* a-InZnO (In:Zn = 1:5), Zn atom (neighbours O at 1.91, 1.96, 2.02 and 2.18 Å; H at 1.74 Å; nearest metal Zn at 2.65 Å; 1.74 Å from the defect) at interstitial H (charge 0; as H on metal; nearest metals Zn at 1.7 Å, Zn at 2.2 Å, Zn at 2.6 Å, In at 2.6 Å and Zn at 2.6 Å): HSE06 on r2SCAN geometries (remark: a learned potential made the glass; this form is never the stable one in HSE06) s contribution to the local spin moment in the PAW sphere 0.002 electrons, p-electron spin moment of the atom within its PAW sphere 0.008 electrons, atomic d spin population ρd within the PAW radius 0.051 electrons
* α-cristobalite SiO2(101) surface with 4.9 single silanol groups per nm², band of the bend of OH bonded to Si (2 modes per cell) at the reacting site before the step O-HfCl3* + H2O → O-HfCl2(OH)* + HCl (earlier: HfCl4 binds at O-H and loses Cl as HCl), 1.6 nm² cell: PBEsol (remark: not checked against measurements; less sure, as it couples to atoms that were held) per-cell infrared absorption intensity for light polarized normal to the surface 72 km/mol
* amorphous InGaZnO4 of low density (4.75 g/cm³), O atom (bonded to 2 In, 1 Ga and 1 Zn; 3.05 Å from the defect) at an O vacancy holding one H (charge -1; as H on metal; the missing O was bonded to 2 In and 1 Ga; nearest metals Ga at 1.7 Å, In at 2.6 Å, Ga at 3.2 Å, Zn at 3.3 Å and In at 3.5 Å): r²SCAN (remark: not checked against measurements; a learned potential made the glass; it may ionize in a larger cell; metals trap two of the electrons, and in HSE06 such forms are almost never as stable as charge +1; without the cell's charged background, about 0.2 eV higher per unit of positive charge; with the core hole its sign may differ) initial-state contribution to the O 1s binding energy shift from the average over O atoms in the defect-free film -0.01 eV, initial-state O 1s core-level shift (CLS) from the same atom's binding energy in the pristine structure 0.03 eV
* amorphous InGaZnO_x (In/Ga/Zn molar ratio 3/1/2), O atom (bonded to 2 In, 1 Ga and 1 Zn; 3.33 Å from the defect) at interstitial H (charge +1; as a hydroxyl; nearest metals In at 2.5 Å, Zn at 2.5 Å, Zn at 2.5 Å, Ga at 2.7 Å and Ga at 3.0 Å): r²SCAN (remark: not checked against measurements; a learned potential made the glass; without the cell's charged background, about 0.2 eV higher per unit of positive charge; with the core hole its sign may differ) initial-state contribution to the O 1s binding energy shift from the average over O atoms in the defect-free film 0.21 eV, initial-state O 1s core-level shift (CLS) from the same atom's binding energy in the pristine structure -0.03 eV
* a-Si3N4 surface bearing 4.3 NH2 groups and 4.3 NH groups per nm², reaction N-H* + Si(nPr)Cl3 → N-Si(nPr)Cl2* + HCl (Si(nPr)Cl3 = trichloro(propyl)silane), 1.16 nm² cell: optB88-vdW//r2SCAN+rVV10 (remark: r2SCAN+rVV10 missed its lab check on barriers; its edge-sharing tetrahedra may be unusually reactive; one patch of a glass that a learned potential made; the slab has a lower form) barrier height measured from the adsorbed state 0.54 eV, transition-state energy relative to the separated reactants -0.28 eV
* gas-phase oxidative addition of N2H4 to PtCl2(CO) to form Pt(NH2)2Cl2(CO): transition-state theory with Eckart tunneling on CCSD(T)//ωB97X-D3(BJ) (remark: the same calculation in ωB97M-V missed its lab check on rates; spin-contaminated; may be far slower at low pressure; the pair may be trapped as a complex; its basis overbinds saddles with such heavy atoms, so the barrier is probably too low) base-10 logarithm of the limiting high-pressure rate constant k∞ in cm³ molecule⁻¹ s⁻¹ at 100 °C -18.4, base-10 logarithm of the limiting high-pressure rate constant k∞ in cm³ molecule⁻¹ s⁻¹ at 200 °C -17.6, base-10 logarithm of the limiting high-pressure rate constant k∞ in cm³ molecule⁻¹ s⁻¹ at 300 °C -17.0, base-10 logarithm of the limiting high-pressure rate constant k∞ in cm³ molecule⁻¹ s⁻¹ at 400 °C -16.5
* gaseous SnH3(iPr), name: trihydrido(isopropyl)tin: ωB97X-D3(BJ) net atomic charge of tin in the Hirshfeld scheme 0.36 e, Hirshfeld charge on each terminal H atom bonded to the central Sn -0.10 e, q_Hirshfeld(iPr) -0.07 e
* Li5Ni3N3 (space group P-62m), r2SCAN structure: HSE06 + Boltzmann transport with a constant mean free path (remark: the same calculation in r2SCAN missed its lab check; a component's sign depends on the scattering that is assumed; so anisotropic that a polycrystal's value can lie far from the mean; numerically unsure, as it hardly conducts in one direction) ordinary Hall coefficient R0 at 295 K in a weak field parallel to a (negative for electron-like carriers) 0.082 ×10⁻¹⁰ m³/C, low-field ordinary RH (295 K, H ∥ c) -13.9 ×10⁻¹⁰ m³/C, direction-averaged ordinary low-field Hall coefficient RH at 295 K (negative for electrons) -4.58 ×10⁻¹⁰ m³/C
* tetragonal (P42/nmc) HfO2 with Al on 12.5% of the cation sites and compensating vacancies on 3.12% of the O sites, clamped to the polar phase's (001) plane at 0% biaxial strain, in its own lowest orientation, one quasi-random Hf28Al4O62 cell: r²SCAN (remark: the same calculation in r2SCAN+rVV10 missed its lab check; the tetragonal cell is distorted, and is tetragonal only on average; functionals disagree widely) tr(ε^S)/3 (static, relative) 56.7, clamped out-of-plane static dielectric constant with the c axis lying in the film plane 52.5, lowest principal static κ at fixed strain 18.5, intermediate principal low-frequency dielectric constant at constant strain, ionic plus electronic 25.6, highest principal static relative permittivity at constant strain 126.1
* the gas-phase reaction TiCp2(OtBu)2 → TiCp2(OtBu) + OtBu: r2SCAN-D4//PBE0-D3(BJ) (remark: not checked against measurements) ΔH_diss(298 K) of the bond 273.8 kJ mol⁻¹
* surface reaction SiH3SiH_ads → SiH3_ads + SiH_ads on NbSi2(10-12), Si termination: optB88-vdW//rev-vdW-DF2 (remark: not checked against measurements) reaction energy at infinite separation of the adsorbed species -0.50 eV
* p(2×2)-O/Ir(111) (0.25 ML, fcc hollow), I atom (bonded to H, and to Ir of the surface; donating an H bond to O) of intact adsorbed HI, coverage 0.98 per nm²: r2SCAN ΔSCF on r2SCAN+rVV10 geometries (remark: its lab check passed, but had no case like this; at best metastable, as a reacted form is lower) I 3d5/2 binding energy (referenced to the Fermi level, calibrated to one measured line) 620.65 eV
* the transition state of the gas-phase silylation Al(CH3)3 + SiH2Cl2 → Al(SiHCl2)(CH3)2 + CH4, singlet path: ωB97X-D3(BJ) length of the forming H–C bond 1.51 angstrom, H–C Mayer bond order (forming bond) 0.32
* CuO(g) + e⁻ → Cu⁻(g) + O(g): ωB97M-V//ωB97X-D3(BJ) (remark: not checked against measurements) thermochemical threshold at 0 K 1.76 eV
* tetragonal (P42/nmc) HfO2 with Ti on 18.8% of the cation sites, stress-free, one quasi-random Hf26Ti6O64 cell: r2SCAN+rVV10 (remark: not checked against measurements; the tetragonal cell is distorted, and is tetragonal only on average; the cell is held, and may deform if free) ⟨ε∞⟩ 5.00
* wurtzite Al0.67Sc0.33N with 4.17% La on the cation sublattice, stress-free, one quasi-random Al30Sc16La2N48 cell, lowest unconstrained path found for polarization reversal in 48 formula units: LDA (remark: not checked against measurements) energy barrier for polarization reversal 62.6 meV per formula unit
* Si at the Σ9 (221)[1-10] symmetric tilt grain boundary in bcc Mo, one solute atom per 0.89 nm²: RPBE (remark: the same calculation in r2SCAN missed its lab check) min E_seg vs. substitutional solute in bulk Mo (E_seg < 0: segregation favored) -1.29 eV
* reaction TiBr2* + H* → TiBr* + HBr* on Si-terminated C54-TiSi2(111): optB88-vdW//rev-vdW-DF2 (remark: the same calculation in rev-vdW-DF2 missed its lab check) activation energy relative to the separately adsorbed reactants 1.41 eV
* gaseous PMe2(SMe), name: (methanethiolato)dimethylphosphine: CCSD(T)//ωB97X-D3(BJ) (remark: not checked against measurements) IE_v 8.58 eV, first adiabatic ionization energy 7.79 eV
* adatom-bearing Cu(111), reaction CuI* + PMe3(g) → CuI(PMe3)* at the added Cu atom (originally bonded to 3 Cu), 1.37 nm² cell: RPBE//r2SCAN+rVV10 (remark: not checked against measurements) reaction energy of the ligand's uptake -1.01 eV
* AlCl adsorbed on Rh(211): rev-vdW-DF2 (remark: this method missed its lab check on binding energies) ΔG of adsorption at 200 °C and a pressure of 10 Pa, harmonic adsorbate model -2.86 eV, ΔG of adsorption at 300 °C and a pressure of 10 Pa, harmonic adsorbate model -2.63 eV, ΔG of adsorption at 400 °C and a pressure of 10 Pa, harmonic adsorbate model -2.39 eV
* product complex of the gas-phase reaction Hf(CH3)2Cp2 + SiCl(OSiH3)3 → Hf(CH3)Cp2Cl + Si(CH3)(OSiH3)3, singlet; second reactant: a molecular model of a chloride; surface modeled: silica: PBE0-D3(BJ)//ωB97X-D3(BJ) (remark: not checked against measurements) H − H(separated reactants) at 298 K -144.9 kJ mol⁻¹
* Li2AuIn (space group F-43m): r2SCAN with spin–orbit coupling (remark: not checked against measurements) Drude plasma frequency squared, (ħω_p,D)² 54.5 eV²
* Ru (0001), bare, reaction Ru(tmm)(CO)3 → Ru(tmm)(CO)2* + CO* (Ru(tmm)(CO)3 = tricarbonyl(trimethylenemethane)ruthenium) at a full inhibitor layer of (dimethylamino)trimethylsilane (bound by SiMe3(NMe2) → SiC5H14N* + ½ H2; 1.9 per nm²), 1.57 nm² cell: rev-vdW-DF2//r2SCAN+rVV10 (remark: not checked against measurements; the inhibitors move aside, over an unknown barrier) energy of the adsorbed products relative to the separated reactants -2.27 eV